Computed values

compound, case, method, mean Bader charge of the N bonded to it (before the kick) [e], mean Bader charge of the O bonded to it (before the kick) [e], mean Bader charge of the Ti bonded to it (before the kick) [e]
"initially bare TiN(100), with N replaced by O at 5.6 per nm²", "recoil ejection of TiO from the surface, collective outward-normal kick to TiO including bridging ligands, 3 Ti-N, 1 Ti-O and 4 O-Ti surface bonds, Ti 0.27 Å below the highest atom, 0.71 nm² cell, 0 K", r2SCAN, -1.77, -1.43, 1.70